PtIr2O6 [P4_2/mnm, tetragonal] by r²SCAN -> volume 11 Å³ per atom